DFT results

r2SCAN meta-GGA gives a (0001) thin film of Rh2In3 (~11 Å thick, outermost In replaced by Ga) a DOS within ~0.2 eV of E_F of 0.479 states/eV per atom.
DFT-LDA predicts that a sheet of VS2 (space group Cmce) (1 layer) has a DOS within ~0.2 eV of E_F of 0.995 states/eV per atom and a maximum site-projected spin moment of 0.016 Bohr magnetons.
GGA-PBEsol gives ZrPtIn (space group #216) a DOS within ~0.2 eV of E_F of 1.931 states/eV per atom and a ⟨v_F⟩ of 1.622 10⁵ m/s.
r2SCAN meta-GGA gives the (11-20) face of NiAs-type palladium monotelluride (8.3 Å thick layer) a DOS within ~0.2 eV of E_F of 0.502 states/eV per atom.
HSE06 hybrid DFT gives Ni4Zn (space group #87) a DOS within ~0.2 eV of E_F of 0.402 states/eV per atom, a spin polarisation near the Fermi level of -45.32 % and a maximum site-projected spin moment of 0.751 Bohr magnetons.
r²SCAN+rVV10 gives the (1 1 0) face of cobalt ditelluride (space group #12) (10.0 Å thick layer) a DOS within ~0.2 eV of E_F of 0.543 states/eV per atom.
BLYP predicts that the (1 0 0) face of FePd3 (space group #139) (7.7 Å thick layer) has a DOS within ~0.2 eV of E_F of 0.808 states/eV per atom, a spin polarisation near the Fermi level of -59.37 % and a maximum site-projected spin moment of 3.395 Bohr magnetons.
r2SCAN meta-GGA predicts that AlNbCN (space group P3m1) has a DOS within ~0.2 eV of E_F of 0.632 states/eV per atom and a ⟨v_F⟩ of 2.225 10⁵ m/s.
GGA-PBEsol predicts that the (1 1 0) face of WPt5Cu4 (space group #123) (7.8 Å thick layer) has a DOS within ~0.2 eV of E_F of 0.714 states/eV per atom.
GGA-PBEsol predicts that the (11-20) surface of Pd2Ni2AgIn5 (space group P3m1) (4.4 Å film) has a DOS within ~0.2 eV of E_F of 0.634 states/eV per atom.
HSE06 hybrid DFT predicts that the (001) surface of In4GaTe5 (space group Immm) (10.8 Å film) has a DOS within ~0.2 eV of E_F of 0.340 states/eV per atom.
r²SCAN+rVV10 gives the (1 1 0) face of Ag3CuAl3 (space group #107) (8.4 Å thick layer) a DOS within ~0.2 eV of E_F of 0.268 states/eV per atom.
HSE06 hybrid DFT predicts that the (10-10) face of IrNi (space group #166) (5.3 Å thick layer) has a DOS within ~0.2 eV of E_F of 0.295 states/eV per atom, a spin polarisation near the Fermi level of 10.87 % and a maximum site-projected spin moment of 1.326 Bohr magnetons.
HISS gives the (1 0 0) face of triiron aluminide (space group #139) (6.0 Å thick layer) (remark: doubtful: the run may have ended in a false, metastable or unconverged electronic or spin state) a DOS within ~0.2 eV of E_F of 0.173 states/eV per atom and a spin polarisation near the Fermi level of 31.83 %.
HSE06 hybrid DFT predicts that a (110) thin film of Pt3Cu (t_film ≈ 10 Å, surface ∥ parent {100}_cubic, outermost Pt → Ti) has a DOS within ~0.2 eV of E_F of 0.452 states/eV per atom, a spin polarisation near the Fermi level of 15.84 % and a maximum site-projected spin moment of 1.270 Bohr magnetons.
r2SCAN meta-GGA gives RbCuTe3 (space group #15) (remark: doubtful) a DOS within ~0.2 eV of E_F of 0.262 states/eV per atom.